Simulation summary

YScInN₃(010) (space group #44), 4.7 Å thick layer by r2SCAN+D3(BJ)-ATM => electron affinity (EA) 2.10 eV